Calculated properties

Within HSEsol, the (001) surface of SrPO3F [#14] (6.9 Å thick film) is found to have a computed smallest direct gap of 6.640 eV.
Within DFT-PBEsol, ordered Mn3Ge0.5Si0.5 [#200] is found to have a net moment of 0.46 μB/atom.
MgPb2Sn2Te5 [Cm] was studied in SOGGA11-X, where its computed band gap equals 1.76 eV.
Within DFT (LDA), Ta substituting for Se (site 2 of 2) in ε-InSe [P-6m2] (1 in 16) is found to have a computed gap between filled and empty levels of 0.000 eV.
A neutral Ni vacancy in SrCoNiP2 [#119] (supercell of 25 atoms) was studied in PBEsol+DMFT, where its largest lasting moment of a d shell in the paramagnet equals 0.265 μB and its largest instantaneous moment of a d shell equals 1.405 μB.
A neutral Rh-on-Y antisite in YRhZn [P31m] (27-atom cell) was studied in DFT (LDA), where its density of states within about 0.4 eV of the Fermi level equals 0.504 states/eV per atom.
Be at the Al position (next to 4 As) in Al3As2Sb [#31] (substituted fraction x = 1/12) was studied in DFT (r2SCAN) (remark: doubtful), where its substitution energy equals 1.33 eV.
Au at the Mg position in wurtzite-derived MgGeN2 (substituted fraction x = 1/8) was studied in MACE-MPA-0 (machine-learned potential), where its substitution energy equals 4.87 eV.
A neutral In vacancy (site 1 of 5) in ordered In0.625Al0.375As0.5Sb0.5 [#160] (supercell of 64 atoms) was studied in hybrid DFT (HSE06), where its computed widest gap near the Fermi level equals 0.221 eV and its computed gap between filled and empty levels equals 0.000 eV.
Within MACE-MPA-0 (machine-learned potential), a neutral Nb vacancy in Mg2NbRh4In [P4/mmm] (32-atom cell, from the pure elements) is found to have a defect formation energy of 2.67 eV.
Ge at the Ga position in Ti2Ru3Ga [#164] (substituted fraction x = 1/6) was studied in TM (remark: doubtful: it includes the strain energy of another functional's geometry), where its substitution energy equals -0.45 eV.
Within DFT-PBEsol, a neutral Mo vacancy (site 2 of 8) in ordered W0.5Mo4.5Ge2Si [#1] (32-atom supercell, referenced to the pure elements) is found to have a defect formation energy of 1.37 eV.
The (110) surface of CuAl5 [#47] (4.5 Å thick film) was studied in DFT (r2SCAN), where its mean distance to the nearest neighbour equals 2.703 Å, its distance between the film's outermost nuclei equals 2.416 Å and its shortest distance between two atoms equals 2.577 Å.
Within r²SCAN+D3(BJ)-ATM, As substituting for S in MgCd2HgS4 [I-42m] (1 in 16) (remark: doubtful) is found to have a net spin moment of the cell of 0.333 μB and a largest spin moment on one atom of 0.107 μB.
Within DFT (LDA), CoSiGe [#216] is found to have a volume of 13.1 Å³/atom.
A two-dimensional (2D) nanosheet of Ge2Bi2Se5 was studied in DFT (r2SCAN), where its lattice constant a equals 4.076 Å and its height between the outermost atoms equals 13.52 Å.
Within DFT (r2SCAN), a neutral La vacancy (14-fold site) in La5Co2Ge [#69] (supercell of 32 atoms) is found to have a density of states within about 0.4 eV of the Fermi level of 0.886 states/eV per atom.
NaPb4B3N6 [Im-3m] was studied in HISS, where its bulk modulus equals 87 GPa.
The (001) surface of CaAs2 [Pnma] (5.2 Å film) was studied in DFT (LDA) (remark: doubtful), where its work function equals 3.73 eV.
Sc5Sb4Bi [#71] was studied in PET-OMat-S (machine-learned potential), where its energy of formation equals -0.87 eV/atom.
The (10-11) surface of SrO [#194] (11.9 Å thick film) was studied in hybrid DFT (HSE06), where its surface energy equals 0.98 J/m2.
Se at the Br position in a sheet of LaBr2 (substituted fraction x = 1/24) was studied in DFT-PBEsol, where its substitution energy equals 0.21 eV.
Te at the Cl position in La2CN3Cl [#65] (substituted fraction x = 1/4) was studied in DFT (r2SCAN) (remark: doubtful), where its net spin moment of the cell equals 0.334 μB and its largest spin moment on one atom equals 0.139 μB.
Within hybrid DFT (HSE06), ordered Mg0.5Cd0.25Zn0.25O [#8] is found to have a volume of 12.9 Å³/atom.
Within DFT-PBEsol, the (001) surface of ScMnGe [#129] (20.2 Å thick film) is found to have a net moment of 0.70 μB/atom.
Within DFT (LDA), Pt at the Ni position (next to 11 Ni and 1 P) in Ni8P [#139] (substituted fraction x = 1/24) is found to have a density of states within about 0.4 eV of the Fermi level of 1.429 states/eV per atom, a spin polarisation near the Fermi level of -21.25 %, a net spin moment of the cell of 5.638 μB and a largest spin moment on one atom of 0.321 μB.
Within OFR2, Br at the C position in rocksalt NbC (substituted fraction x = 1/16) is found to have a density of states within about 0.4 eV of the Fermi level of 0.328 states/eV per atom.
Within hybrid DFT (HSE06), the (001) surface of Sc2TiO5 [Cmcm] (5.0 Å film) is found to have an ionization energy of 5.89 eV.
Within HSEsol, KLi2LuSb2 [#164] is found to have a computed smallest direct gap of 1.678 eV and a hole mass (harmonic mean over directions) of 0.202 m_e.
Within DFT (r2SCAN), the (001) surface of La5Pt2 [#15] (7.2 Å thick film) is found to have a mean distance to the nearest neighbour of 2.885 Å, a distance between the film's outermost nuclei of 5.879 Å and a shortest distance between two atoms of 2.846 Å.
Within DFT-PBEsol, Cd2SnPbPAs3 [#1] is found to have a volume of 28.0 Å³/atom.
Within DFT-PBEsol, a neutral Ni vacancy (next to 8 Al, 5 Ni and 1 Ru) in RuCo2Ni3Al6 [#25] (supercell of 24 atoms) is found to have a mean outward shift of the defect site's first shell of neighbours of -0.014 Å and a largest shift of a host atom of 0.100 Å.